Computed values

According to r2SCAN, Mg2HgS3 in Cmc2_1, No. 36 has an effective mass of electrons of 0.29 m_0.